{"compound": "NiPd", "space_group": "R-3m, rhombohedral", "method": "GGA-PBEsol", "magnetization M [μ_B/atom]": 0.49}